Computed values

Formula; Space group; System; Functional; Remark; Result; experimental value
Cu2AuIn; P4/mmm; -; SCAN+rVV10; -; formation energy per atom -0.1 eV per atom; -
Zn3STe2; P1; -; HSE06; -; energy relative to the ordered C222 structure -6.382 meV/atom; -
KBiSn2O6; R3; -; LDA+U; -; average electron effective mass 0.86 m_e; -
Fe1 Li1 Lu2 O6; R-3; UUD spin structure; PBEsol+U; -; magnetic moment per atom 0.1 μB per atom; -
Cu7 Ni2; P-31m; -; r²SCAN; -; incompressibility 179 GPa; -
CaZn7O8; P3m1; -; MACE-MPA-0+D3(BJ) (machine-learned potential); -; "Voigt–Reuss–Hill shear modulus 30.85 GPa; aggregate Young's modulus Y (VRH) 85.50 GPa; elastic tensor component C11 169.1 GPa; elastic tensor component C12 110.0 GPa; elastic tensor component C13 97.86 GPa; elastic tensor component C33 171.3 GPa"; -
Be1 Hg3 Se1 Te3; Amm2; 2 GPa; PBEsol; -; theoretical band-gap energy 0.0 eV; -
O1 Y3; P6_322; -; PBEsol+U; -; N(E) within ~0.2 eV of EF 1.256 states/eV per atom; -
Mo5 Ta6 W1; Immm; -; MACE-MPA-0 (machine-learned potential); -; lowest optical phonon frequency at Γ (imaginary shown as negative) 111.6 cm-1; -
eta-AuSn4; Ccce; -; optB88-vdW; -; formation energy per atom 0.0 eV per atom; AuSn4 (phase not stated): formation enthalpy -9.25 kcal/mol, or -0.0802 eV/atom (298.15 K)
In1 P1; P6_3/mmc; -; HSE12s; -; theoretical band-gap energy 0.0 eV; In1 P1 (F-43m): band gap 1.3 eV (300 K)
Ga5AlN2As4; Cm; -1.5% uniaxial strain along [001]; r²SCAN; doubtful: the average over energy may be far from the value at the Fermi level itself, and can even change the other way; N(E) within ~0.4 eV of EF 0.025 states/eV per atom; -